1. a-InGaZnO4 (cooling rate 3 K/ps), O atom (bonded to 2 In and 1 Ga; 3.55 Å from the defect) at interstitial H (charge +1; as a hydroxyl; nearest metals Zn at 2.4 Å, In at 2.6 Å, In at 2.7 Å, In at 2.8 Å and In at 2.8 Å): LAK on r²SCAN geometries (remark: such values missed their lab check; a learned potential made the glass) ¹⁷O NMR quadrupolar coupling parameter C_Q 5.58 MHz